{"compound": "amorphous SiO2 surface bearing 4.1 OH groups per nm²", "system": "reaction O-[C3H9Si]* + Ru(dmpd)2 → O-Ru(dmpd)* + [C3H9Si]dmpd (Ru(dmpd)2 = bis(2,4-dimethylpentadienyl)ruthenium) at a full inhibitor layer of (dimethylamino)trimethylsilane (bound by SiMe3(NMe2) + H* → SiC3H9* + C2H7N; 2.8 per nm²), 1.45 nm² cell", "method": "rev-vdW-DF2//r2SCAN+rVV10", "remark": "not checked against measurements; from a constrained structure, not a true saddle; one patch of a glass that a learned potential made; the slab has a lower form", "apparent barrier (transition state vs. separated reactants) [eV]": 4.26, "activation energy from the adsorbed state [eV]": 4.79}
{"compound": "clean Ru(0001) surface", "system": "reaction Ru(PhEt)(Et-chd) → Ru(PhEt)* + Et-chd* (Ru(PhEt)(Et-chd) = (1-ethyl-1,4-cyclohexadiene)(ethylbenzene)ruthenium) at a full inhibitor layer of acetylacetone (enol) (bound by Hacac → C5H7O2* + ½ H2; 2.5 per nm²), less one molecule per cell,, 1.57 nm² cell", "method": "optB88-vdW//r2SCAN+rVV10", "remark": "not checked against measurements; from a constrained structure, not a true saddle; the inhibitors move aside, over an unknown barrier", "apparent barrier (transition state vs. separated reactants) [eV]": 1.51, "activation energy from the adsorbed state [eV]": 2.86, "ΔETS = ETS(with inhibitor) − ETS(without inhibitor), best site on each surface [eV]": 3.33}
{"compound": "amorphous Al2O3 surface bearing 7.2 OH groups per nm²", "system": "reaction O-H* + Mo(PhEt)2 → O-Mo(PhEt)(PhEt·H)* (Mo(PhEt)2 = bis(ethylbenzene)molybdenum) at a full inhibitor layer of bis(dimethylamino)dimethylsilane (bound by SiMe2(NMe2)2 + H* → SiC4H12N* + C2H7N; 1.8 per nm²), less one molecule per cell,, 1.11 nm² cell", "method": "r2SCAN+rVV10", "remark": "not checked against measurements; an unconfirmed saddle; one patch of a glass that a learned potential made; the slab has a lower form", "apparent barrier (transition state vs. separated reactants) [eV]": 0.37, "ΔETS = ETS(with inhibitor) − ETS(without inhibitor), best site on each surface [eV]": 0.10}
{"compound": "clean W(110) surface", "system": "reaction Ru(EtCp)2 → C14H17Ru* + H* (by C-H scission; Ru(EtCp)2 = bis(ethylcyclopentadienyl)ruthenium) at a full inhibitor layer of acetylacetone (enol) (bound by Hacac → C5H7O2* + ½ H2; 2.7 per nm²), 1.48 nm² cell", "method": "rev-vdW-DF2//r2SCAN+rVV10", "remark": "not checked against measurements; an unconfirmed saddle", "apparent barrier (transition state vs. separated reactants) [eV]": 1.37, "activation energy from the adsorbed state [eV]": 2.04, "ΔETS = ETS(with inhibitor) − ETS(without inhibitor), best site on each surface [eV]": 4.83}
{"compound": "a-Si3N4 slab terminated by NH2 (4.3 nm⁻²) and NH (4.3 nm⁻²)", "system": "reaction [C2H3O2]* + Ru(EtCp)(NC4H4) → EtCp* + [C2H3O2]Ru(NC4H4) (Ru(EtCp)(NC4H4) = (ethylcyclopentadienyl)(pyrrolyl)ruthenium) at a full inhibitor layer of acetic acid (bound by AcOH + NH2* → C2H3O2* + NH3; 4.3 per nm²), less one molecule per cell,, 1.16 nm² cell", "method": "optB88-vdW//r2SCAN+rVV10", "remark": "not checked against measurements; from a constrained structure, not a true saddle; its edge-sharing tetrahedra may be unusually reactive; one patch of a glass that a learned potential made; the slab has a lower form", "apparent barrier (transition state vs. separated reactants) [eV]": 3.87, "activation energy from the adsorbed state [eV]": 5.11}
{"compound": "hydroxylated monoclinic HfO2(-111), with 2.3 terminal OH and 2.3 bridging OH per nm²", "system": "reaction O-H* + SiMe3(NMe2) → O-SiMe3* + HNMe2 (SiMe3(NMe2) = (dimethylamino)trimethylsilane), 1.31 nm² cell", "method": "HSE06-D3(BJ)//r2SCAN+rVV10", "remark": "r2SCAN+rVV10 missed its lab check on barriers; the reference surface relaxed to a lower form", "apparent barrier (transition state vs. separated reactants) [eV]": -0.55}